Simulation summary

zinc-blende AsGa, nickel interstitial, net spin moment: 1 μB for charge +1, 0 μB for charge 0, metastable defect configuration for charge 0
functional: HISS
remark: such values missed their lab check
E(q = +1, R_eq of q = 0) − E(q = +1, R_eq of q = +1): 0.26 eV
E(q = 0, R_eq of q = +1) − E(q = 0, R_eq of q = 0): 0.69 eV

Mg_Zn with added H near the a-HfO2/a-InGaZn4O7 interface, within non-crystalline InGaZn4O7, 2.3 Å from interface no. 1
functional: DFT-r2SCAN
remark: one site in one model; not checked against measurements
hydrogen binding energy with respect to interstitial H 5.8 Å into amorphous InGaZn4O7 (positive = bound), Fermi level at the valence-band maximum of amorphous InGaZn4O7: 0.64 eV
binding energy (positive if bound) relative to interstitial H 5.8 Å into the amorphous InGaZn4O7, Fermi level at mid-gap of amorphous InGaZn4O7: 0.64 eV
hydrogen binding energy with respect to interstitial H 5.8 Å into amorphous InGaZn4O7 (positive = bound), Fermi level at the conduction-band minimum of amorphous InGaZn4O7: 0.64 eV

orthorhombic Hf0.5Zr0.5O2(100) slab supported on non-crystalline SiO2, O atom (bonded to 2 Si at 1.62 Å with an angle of 160°; 4.9 Å from the defect's centre; 5.3 Å into the amorphous SiO2 from the interface) at an O vacancy (charge 0; 3.3 Å into the amorphous SiO2 from the interface) in a stack
functional: HSE06 ΔSCF
remark: atoms' shifts narrowly missed their lab check; one small model of the interface; the alloy is an ordered stand-in; includes this model's interface dipole
core-level O 1s binding-energy shift (relative to the mean line inside the orthorhombic Hf0.5Zr0.5O2 without the defect): 1.98 eV

one Na atom on a free-standing trigonal-prismatic (1H) MoSe2 monolayer lacking one Se atom in the upper face and the Se atom directly beneath it, as-landed position, N_sheet = 79 with PBC
functional: HSE06+rVV10 on r2SCAN+rVV10 geometries
highest occupied molecular orbital (HOMO) energy with respect to the vacuum on the atom's side of the sheet: -4.93 eV
bottom empty electronic level, measured from the vacuum level on the side where the atom sits: -3.77 eV

clean Ru(0001), reaction HfCl4 → HfCl3* + Cl* at a full inhibitor layer of isopropanol (bound by iPrOH → C3H7O* + ½ H2; 3.8 per nm²), less one molecule per cell,, 1.57 nm² supercell, gas pressure 10 Pa
functional: transition-state theory on optB88-vdW//r2SCAN+rVV10
remark: not checked against measurements; a higher saddle may lie on the way; no saddle was found; the inhibitors move aside, over an unknown barrier; the product can fall back, so it assumes a further step that takes 1 s; the products lie above the transition state; with estimated vibrations
log10 of the net rate per site in s⁻¹ at 150 °C, for this reaction in the absence of competing ones: -14.2
log10 of the net rate per site in s⁻¹ at 250 °C, for this reaction in the absence of competing ones: -11.5
log10 of the net rate per site in s⁻¹ at 350 °C, for this reaction in the absence of competing ones: -9.6

LaRu4P12 (Im-3), r2SCAN structure
functional: LAK + Boltzmann transport with a constant mean free path
remark: the same calculation in r2SCAN missed its lab check
apparent charge-carrier density from the modulus of the mean Hall constant at 295 K: 42.8 ×10²² cm⁻³
μ_H(295 K) per nm of mean free path: 0.0278 cm²/Vs

H-segregated Mo(110)/wz-AlN(000-1) coincidence interface, N-terminated, Γ = 1/0.84 atoms/nm², 6:5 interface supercell, twisted by 19.5°, AlN lattice strained 1.4% and -0.6%
functional: DFT-r2SCAN
remark: not checked against measurements; an idealized interface, with no sites tried inside the AlN
interstitial-solute segregation energy to the Mo fracture surface from bulk molybdenum (negative for favorable segregation): -1.38 eV

α-quartz O2Si, gold substitutional on silicon, charge +1, spin 1, about C1 symmetry, nucleus: O with 1 Si at 1.67 Å and 1 Au at 1.89 Å, 1.89 Å from the atom with the most spin, mean of 2 alike
functional: r2SCAN on HSE06 geometries
remark: in a test radical the isotropic part was over 25% off the all-electron value
isotropic part of the ¹⁷O hyperfine tensor: -16.6 MHz
¹⁷O axial hyperfine parameter b with A∥ = a + 2b: -26.9 MHz